First-principles data

r²SCAN+rVV10 run on Mo3S4Te2 (space group P-3m1, No. 164) finished: density of states N(E) averaged over approximately E_F ± 0.2 eV = 0.288 states/eV per atom
DFT-r2SCAN run on Rh3PtCu3 (space group R3m) finished: density of states N(E) averaged over approximately E_F ± 0.2 eV = 1.281 states/eV per atom
vdW-DF2 run on KPrS2 (space group R-3m, No. 166) (remark: doubtful: the cells may be in different spin or electronic states, so their differences needn't come from the stated change) finished: density of states N(E) averaged over approximately E_F ± 0.2 eV = 1.633 states/eV per atom, ⟨v_F⟩ = 0.491 10⁵ m/s
DFT-PBEsol run on Pt3Al5 (space group Cmmm, No. 65), on the lattice of Pt3Cu5 finished: density of states N(E) averaged over approximately E_F ± 0.2 eV = 0.223 states/eV per atom
DFT-PBEsol run on La5InSe4 (space group I4/m, No. 87) finished: density of states N(E) averaged over approximately E_F ± 0.2 eV = 0.485 states/eV per atom
DFT-PBEsol run on Co4Cu5Ni (space group P2/m, No. 10), +0.8% uniaxial strain along [100] finished: density of states N(E) averaged over approximately E_F ± 0.2 eV = 1.105 states/eV per atom, spin polarization near E_F = -65.42 %, largest single-site spin moment (m_max) = 1.652 μB, strain energy = 0.396 meV per atom, uniaxial stress (tension positive) = 1.598 GPa
DFT-r2SCAN run on SrBaZrVO6 (space group F-43m) finished: density of states N(E) averaged over approximately E_F ± 0.2 eV = 0.345 states/eV per atom, spin polarization near E_F = 100 %, largest single-site spin moment (m_max) = 0.979 μB
DFT-r2SCAN run on HfPdP (space group P-62m, No. 189) finished: density of states N(E) averaged over approximately E_F ± 0.2 eV = 0.523 states/eV per atom